- AsBi4IO4 (C2/m): r²SCAN shortest center-to-vertex distance in the Bi coordination polyhedron 2.195 Å, maximum first-shell bond length around bismuth 2.453 Å
- BiO3Sc (R3c), -1.5% biaxial strain in the (0001) plane, other dimensions held: PBEsol (remark: doubtful) shortest center-to-vertex distance in the Bi coordination polyhedron 2.336 Å
- Ba2Bi2O5 (P2_1/c): r²SCAN shortest center-to-vertex distance in the Bi coordination polyhedron 2.071 Å, maximum first-shell bond length around bismuth 2.447 Å